{"formula": "Sn2GePb", "sg": "Pm", "xc": "LDA", "E_f [eV atom⁻¹]": 0.12}
{"formula": "La2Zn2CrO7", "sg": "P-421m", "xc": "PBE+U", "E_f [eV atom⁻¹]": -2.71}
{"formula": "InGa3Sb4", "sg": "Pm", "xc": "revPBE", "remark": "doubtful: it includes the strain energy of another functional's geometry", "E_f [eV atom⁻¹]": -0.15}
{"formula": "Ba4FeVO8", "sg": "Cmmm", "xc": "PBE+U", "E_f [eV atom⁻¹]": -2.76}
{"formula": "TiTaNbAl9", "sg": "Fmm2", "xc": "RPBE", "remark": "doubtful: it includes the strain energy of another functional's geometry", "E_f [eV atom⁻¹]": -0.38}
{"formula": "Zr7C3N4", "sg": "C2/m", "xc": "MACE-MPA-0 (machine-learned potential)", "E_f [eV atom⁻¹]": -1.43}
{"formula": "Tl2BrCl", "sg": "P4/mmm", "xc": "GGA-PBEsol", "E_f [eV atom⁻¹]": -0.93}
{"formula": "Al3PAs2", "sg": "Imm2", "xc": "PET-OMAD-S (machine-learned potential)", "E_f [eV atom⁻¹]": -0.47}
{"formula": "ScGa2N3", "sg": "P3m1", "xc": "r²SCAN", "E_f [eV atom⁻¹]": -0.98}
{"formula": "Cu7Ga", "sg": "P2/m", "xc": "GGA-PBEsol", "remark": "doubtful: it includes the strain energy of another functional's geometry", "E_f [eV atom⁻¹]": -0.02}
{"formula": "GaInN2", "sg": "P4/nmm", "xc": "PET-MAD-S 1.6 (machine-learned potential)", "E_f [eV atom⁻¹]": -0.01}
{"formula": "Ba2TiNbO6", "sg": "P4/mmm", "xc": "GGA-PBEsol", "E_f [eV atom⁻¹]": -3.11}
{"formula": "Sr2ZrRuO6", "sg": "I4/m", "xc": "LDA", "remark": "doubtful: it includes the strain energy of another functional's geometry", "E_f [eV atom⁻¹]": -2.93}
{"formula": "CO2", "sg": "P6322", "xc": "GGA-PBEsol", "E_f [eV atom⁻¹]": -0.79}
{"formula": "Ga5AlAs6", "sg": "P3m1", "xc": "SevenNet-l3i5 (machine-learned potential)", "E_f [eV atom⁻¹]": -0.36}
{"formula": "Hg4SSe2Te", "sg": "P3m1", "xc": "SevenNet-0 (machine-learned potential)", "E_f [eV atom⁻¹]": -0.17}
{"formula": "Ba2AlTaO6", "sg": "P4/mmm", "xc": "GGA-PBE", "remark": "doubtful: it includes the strain energy of another functional's geometry", "E_f [eV atom⁻¹]": -2.94}
{"formula": "gamma-Ge3N4", "sg": "Fd-3m", "xc": "RPBE", "remark": "doubtful: it includes the strain energy of another functional's geometry", "E_f [eV atom⁻¹]": 0.23, "measured": "Ge3N4 (phase not stated): formation enthalpy -61.9 kJ/mol, or -0.0917 eV/atom (298 K)"}
{"formula": "HgZnS2", "sg": "P3m1", "xc": "MACE-MPA-0+D3(BJ) (machine-learned potential)", "E_f [eV atom⁻¹]": -0.50}
{"formula": "TaNbN2", "sg": "Imm2", "xc": "GGA-PBEsol", "E_f [eV atom⁻¹]": -1.37}
{"formula": "PdMoTe4", "sg": "P2/m", "xc": "r²SCAN+rVV10", "E_f [eV atom⁻¹]": -0.14}
{"formula": "K4GaTaCl12", "sg": "R-3m", "xc": "PET-MAD-S 1.6 (machine-learned potential)", "E_f [eV atom⁻¹]": -1.86}
{"formula": "GaBSF4", "sg": "F-43m", "xc": "SevenNet-0 (machine-learned potential)", "E_f [eV atom⁻¹]": -1.72}
{"formula": "ZrTaNb2N4", "sg": "P-6m2", "xc": "r²SCAN", "E_f [eV atom⁻¹]": -1.46}